Computed values

DFT (r2SCAN) predicts that Ta3In (P4/mmm) (+1.2% biaxial strain in the (100) plane) has a volume of 19 Å³/atom. DFT (LDA) gives Mg1 Te2 Zn1 (P-4m2, #115) (-1.5% biaxial strain in the (001) plane) a calculated band gap of 1.7 eV.